- rhombohedral CsGeCl3 (space group R3m), +1.5% uniaxial strain along [1-100], other dimensions held: DFT (PBE) mean nearest-neighbour distance 2.701 Å, d_min(Cs–first shell) 3.881 Å, longest Cs bond length in the first coordination shell 3.998 Å
- Sc2NbVAl4Sb4 (space group No. 21), +1.6% biaxial strain in (010), no Poisson relaxation: DFT (PBEsol) mean nearest-neighbour distance 2.787 Å, d_min(Al–first shell) 2.778 Å, longest Al bond length in the first coordination shell 3.633 Å
- ZrO2 (space group P42/nmc): DFT (r2SCAN) (remark: doubtful) mean nearest-neighbour distance 2.074 Å
- Rb5Cd2As3 (space group No. 139), lattice fixed to that of Cs5Cd2As3: DFT (r2SCAN) mean nearest-neighbour distance 3.374 Å, avg. 1NN shell distance (Rb site) 3.752 Å
- Sc2GaN3 (space group No. 139), lattice fixed to that of Sc2InN3: DFT (PBEsol) mean nearest-neighbour distance 2.226 Å, ⟨d⟩ from the Ga site to its 6 NNs 2.255 Å
- ordered CdS0.5Se0.5, two-dimensional crystal: DFT (PBEsol) mean nearest-neighbour distance 2.663 Å, thickness excluding van der Waals radii 3.128 Å, lattice parameter along the a axis 3.790 Å, ⟨d⟩ from the Cd site to its 5 NNs 2.711 Å
- MoNbSeTe3 (space group No. 156), lattice fixed to that of MoVSeTe3: rev-vdW-DF2 mean nearest-neighbour distance 2.691 Å, ⟨d⟩ from the Nb site to its 6 NNs 2.694 Å
- MgLu2O4 (space group No. 139), lattice fixed to that of MgSc2O4: DFT (PBEsol) mean nearest-neighbour distance 1.931 Å, avg. 1NN shell distance (Lu site) 2.005 Å
- ZrGeTe4 (space group No. 36), shear strain of +1.5% between the [100] and [001] directions: r2SCAN+D3(BJ) mean nearest-neighbour distance 2.731 Å, d_min(Ge–first shell) 2.679 Å, longest Ge bond length in the first coordination shell 2.855 Å
- PdCoB2 (space group No. 31), lattice fixed to that of FeCoB2: DFT (PBE) mean nearest-neighbour distance 1.926 Å, ⟨d⟩ from the Pd site to its 7 NNs 2.238 Å
- Hf4W3 (space group No. 44), lattice fixed to that of Hf4Nb3: DFT (LDA) mean nearest-neighbour distance 2.702 Å, ⟨d⟩ from the W site to its 12 NNs 2.991 Å
- InSbTe3 (space group No. 12), lattice fixed to that of BiSbTe3: PBE+D3(BJ) mean nearest-neighbour distance 2.906 Å, ⟨d⟩ from the In site to its 5 NNs 3.039 Å
- Mn2AsBr (space group No. 156), lattice fixed to that of Mn2PBr: rVV10 mean nearest-neighbour distance 2.480 Å, ⟨d⟩ from the As site to its 4 NNs 2.452 Å
- ordered W0.5Mo0.5O2, two-dimensional crystal: DFT (PBEsol) mean nearest-neighbour distance 2.025 Å, thickness excluding van der Waals radii 2.451 Å, lattice parameter along the a axis 2.808 Å, b-axis lattice constant 4.863 Å, ⟨d⟩ from the O site to its 3 NNs 2.032 Å
- In2CuSn3 (space group No. 194), lattice fixed to that of Au2CuSn3: DFT (r2SCAN) mean nearest-neighbour distance 2.656 Å, ⟨d⟩ from the In site to its 8 NNs 2.875 Å
- bismuth tellurochloride (space group No. 186), +1.6% biaxial strain in (0001), no Poisson relaxation: PBE+D3(BJ) mean nearest-neighbour distance 3.003 Å, d_min(Bi–first shell) 2.987 Å, longest Bi bond length in the first coordination shell 3.036 Å
- ordered Ba0.5Ca0.5CuO2 (space group No. 38), lattice fixed to that of BaSrCu2O4: DFT (PBE) mean nearest-neighbour distance 2.078 Å, ⟨d⟩ from the Ca site to its 7 NNs 2.702 Å
- SiO2 (space group C2/c), -4.5% uniaxial strain along [010], other dimensions held: DFT (PBEsol) mean nearest-neighbour distance 1.617 Å, d_min(O–first shell) 1.614 Å, longest O bond length in the first coordination shell 1.625 Å
- WTeO, two-dimensional crystal: DFT (PBEsol) mean nearest-neighbour distance 2.240 Å, thickness excluding van der Waals radii 4.190 Å, lattice parameter along the a axis 3.136 Å, b-axis lattice constant 5.146 Å, ⟨d⟩ from the O site to its 3 NNs 2.052 Å
- ZrSeTe, two-dimensional crystal, both in-plane lattice constants changed by +2%: DFT (PBE) mean nearest-neighbour distance 2.781 Å, thickness excluding van der Waals radii 3.293 Å, d_min(Zr–first shell) 2.701 Å, longest Zr bond length in the first coordination shell 2.941 Å
- Si2C3 (space group I-4m2), +3.6% shear strain between [110] and [001]: DFT (PBE) mean nearest-neighbour distance 1.800 Å, d_min(C–first shell) 1.677 Å, longest C bond length in the first coordination shell 1.883 Å
- CaNi2Ge2 (space group I4/mmm), on the lattice of CaNi2Si2: DFT (PBEsol) mean nearest-neighbour distance 2.443 Å, ⟨d⟩ from the Ge site to its 5 NNs 2.326 Å
- ordered SnS0.25Se0.5Te0.25 (space group No. 47), shear strain of +4.5% between the [001] and [010] directions: DFT (r2SCAN) mean nearest-neighbour distance 2.947 Å, d_min(S–first shell) 2.890 Å, longest S bond length in the first coordination shell 3.048 Å
- SnGe3Si2N8 (space group Imm2), +2% biaxial strain in the (001) plane, other dimensions held: DFT (PBEsol) mean nearest-neighbour distance 1.941 Å, d_min(Si–first shell) 1.883 Å, longest Si bond length in the first coordination shell 2.003 Å